First-principles data

With transition-state theory on HSE06-D3(BJ)//r2SCAN+rVV10, we obtain for the reaction [C4H9O3P]H* + Hf(NMe2)4 → [C4H9O3P]Hf(NMe2)3* + HNMe2 (Hf(NMe2)4 = tetrakis(dimethylamido)hafnium) at a full inhibitor layer of butylphosphonic acid (bound by BuPO3H2 + OH* → PC4H10O3* + H2O; 0.7 per nm²) on methylated a-SiO₂ representing SiOCH, with surface densities of 2.8 nm⁻² for Si-CH₃ and 1.4 nm⁻² for OH (A = 1.45 nm², P = 10 Pa) (remark: not checked against measurements; from a constrained structure, not a true saddle; one patch of a glass that a learned potential made; the slab may have a lower form; with estimated vibrations) a log10 of the site-normalised net rate (s⁻¹) at 150 °C, parallel reactions not considered of 4.1, a log10 of the site-normalised net rate (s⁻¹) at 250 °C, parallel reactions not considered of 3.9 and a log10 of the site-normalised net rate (s⁻¹) at 350 °C, parallel reactions not considered of 2.9.
With transition-state theory on r2SCAN+rVV10, we obtain for the reaction [C4H11O3Si]* + Mo(CO)6 → [C4H11O3Si]Mo(CO)5* + CO at a full inhibitor layer of butyltrihydroxysilane (bound by Si(nBu)(OH)3 + NH2* → SiC4H11O3* + NH3; 3.4 per nm²) on non-crystalline Si₃N₄ with 4.3 surface NH₂ and 4.3 surface NH per square nanometer (A = 1.16 nm², P = 10 Pa) (remark: not checked against measurements; from a constrained structure, not a true saddle; its edge-sharing tetrahedra may be unusually reactive; one patch of a glass that a learned potential made; the separated products may be too high; the slab has a lower form; with estimated vibrations) a log10 of the site-normalised net rate (s⁻¹) at 150 °C, parallel reactions not considered of -15.3, a log10 of the site-normalised net rate (s⁻¹) at 250 °C, parallel reactions not considered of -12.5 and a log10 of the site-normalised net rate (s⁻¹) at 350 °C, parallel reactions not considered of -10.5.
Calculations on the reaction MoOCl4* + H2 → MoHCl4(OH)* on amorphous Al2O3 with 7.2 OH per nm², carrying the product of MoCl5 → MoCl4* + Cl* (with one of the surface's O pulled off it and onto the Mo in the product's settled form, so that the unit has no bond to the surface) (A = 1.11 nm², P = 10 Pa) with transition-state theory on r2SCAN+rVV10 (remark: not checked against measurements; one patch of a glass that a learned potential made; the precursor's own reaction is doubtful; the product can fall back, so it assumes a further step that takes 1 s; the slab has a lower form; with estimated vibrations) yield a log10 of the site-normalised net rate (s⁻¹) at 150 °C, parallel reactions not considered of -23.1, a log10 of the site-normalised net rate (s⁻¹) at 250 °C, parallel reactions not considered of -20.9, a log10 of the site-normalised net rate (s⁻¹) at 350 °C, parallel reactions not considered of -19.4 and a log10 of the site-normalised net rate (s⁻¹) at 450 °C, parallel reactions not considered of -18.3.
Calculations on the reaction Ru(tmm)(CO)3 → Ru(tmm)(CO)3* (between the inhibitors; Ru(tmm)(CO)3 = tricarbonyl(trimethylenemethane)ruthenium) at a full inhibitor layer of acetylacetone (enol) (bound by Hacac → C5H7O2* + ½ H2; 2.5 per nm²), less one molecule per cell, on bare Ru(0001) (1.57 nm² cell, gas at 10 Pa) with transition-state theory on r2SCAN+rVV10 (remark: not checked against measurements; from a constrained structure, not a true saddle; the top may be a constrained point on the way into the layer; with estimated vibrations) yield a log10 of the site-normalised net rate (s⁻¹) at 150 °C, parallel reactions not considered of 4.2, a log10 of the site-normalised net rate (s⁻¹) at 250 °C, parallel reactions not considered of 4.2 and a log10 of the site-normalised net rate (s⁻¹) at 350 °C, parallel reactions not considered of 4.0.
With transition-state theory on r2SCAN+rVV10, we obtain for the reaction MoOF4 → MoOF3* + F* at a full inhibitor layer of acetic acid (bound by AcOH → C2H3O2* + ½ H2; 7.4 per nm²) on bare W(110) (1.48 nm² cell, gas at 10 Pa) (remark: not checked against measurements; an unconfirmed saddle; each molecule is taken to wait as the bound ion; its electronic state is in doubt; the adsorbed precursor is ionized, so this holds only at about one per cell; the inhibitors move aside, over an unknown barrier; the product can fall back, so it assumes a further step that takes 1 s; the top may be a constrained point on the way into the layer; with estimated vibrations) a log10 of the site-normalised net rate (s⁻¹) at 250 °C, parallel reactions not considered of -8.7, a log10 of the site-normalised net rate (s⁻¹) at 400 °C, parallel reactions not considered of -8.2 and a log10 of the site-normalised net rate (s⁻¹) at 550 °C, parallel reactions not considered of -9.1.